When the reaction O-H* + Hf(NMe2)4 → O-Hf(NMe2)3* + HNMe2 (Hf(NMe2)4 = tetrakis(dimethylamido)hafnium) at a full inhibitor layer of butylphosphonic acid (bound by BuPO3H2 + OH* → PC4H10O3* + H2O; 3.4 per nm²), less one molecule per cell, on amorphous SiO2 surface with an OH density of 4.1 nm⁻² (1.45 nm² surface unit cell, gas-phase pressure of 10 Pa) is calculated with transition-state theory on optB88-vdW//r2SCAN+rVV10 (remark: not checked against measurements; a higher saddle may lie on the way; an unconfirmed saddle; one patch of a glass that a learned potential made; the separated products may be too high; the slab has a lower form; with estimated vibrations), the log10 of the net rate per site in s⁻¹, ignoring competing reactions (150 °C) is 4.1, the log10 of the net rate per site in s⁻¹, ignoring competing reactions (250 °C) is 4.1 and the log10 of the net rate per site in s⁻¹, ignoring competing reactions (350 °C) is 4.0.
We ran transition-state theory on rev-vdW-DF2//r2SCAN+rVV10 on the reaction N-H* + Ru(EtCp)(dmpd) → N-Ru(EtCp)* + Hdmpd (Ru(EtCp)(dmpd) = (2,4-dimethylpentadienyl)(ethylcyclopentadienyl)ruthenium) at a full inhibitor layer of acetylacetone (enol) (bound by Hacac + NH2* → C5H7O2* + NH3; 3.4 per nm²) on amorphous Si3N4 surface with 4.3 NH2 nm⁻² and 4.3 NH nm⁻² (1.16 nm² surface unit cell, gas-phase pressure of 10 Pa) (remark: not checked against measurements; from a constrained structure, not a true saddle; its edge-sharing tetrahedra may be unusually reactive; one patch of a glass that a learned potential made; other bonds change too; the final products' energy is unknown; the slab has a lower form; with estimated vibrations) and found that its log10 of the net rate per site in s⁻¹, ignoring competing reactions (150 °C) is -65.9, its log10 of the net rate per site in s⁻¹, ignoring competing reactions (250 °C) is -53.4 and its log10 of the net rate per site in s⁻¹, ignoring competing reactions (350 °C) is -45.0.
We ran transition-state theory on rev-vdW-DF2//r2SCAN+rVV10 on the reaction Ru(tmm)(CO)3 → Ru(tmm)(CO)2* + CO* (Ru(tmm)(CO)3 = tricarbonyl(trimethylenemethane)ruthenium) at a full inhibitor layer of pivalic acid (bound by tBuCOOH → C5H9O2* + ½ H2; 3.8 per nm²), less one molecule per cell, on bare Ru(0001) slab (1.57 nm² surface unit cell, gas-phase pressure of 10 Pa) (remark: not checked against measurements; from a constrained structure, not a true saddle; the inhibitors move aside, over an unknown barrier; the rate leaves out the wait in a deeper state, so may be far too fast; the top may be a constrained point on the way into the layer; with estimated vibrations) and found that its log10 of the net rate per site in s⁻¹, ignoring competing reactions (150 °C) is -6.6, its log10 of the net rate per site in s⁻¹, ignoring competing reactions (250 °C) is -5.7 and its log10 of the net rate per site in s⁻¹, ignoring competing reactions (350 °C) is -5.0.
We ran transition-state theory on rev-vdW-DF2//r2SCAN+rVV10 on the reaction Ru(tmm)(CO)3 → Ru(tmm)(CO)2* + CO* (Ru(tmm)(CO)3 = tricarbonyl(trimethylenemethane)ruthenium) at a full inhibitor layer of acetic acid (bound by AcOH → C2H3O2* + ½ H2; 7.4 per nm²) on bare W(110) slab (1.48 nm² surface unit cell, gas-phase pressure of 10 Pa) (remark: not checked against measurements; from a constrained structure, not a true saddle; the final products' energy is unknown; with estimated vibrations) and found that its log10 of the net rate per site in s⁻¹, ignoring competing reactions (150 °C) is -84.3, its log10 of the net rate per site in s⁻¹, ignoring competing reactions (250 °C) is -68.8 and its log10 of the net rate per site in s⁻¹, ignoring competing reactions (350 °C) is -58.2.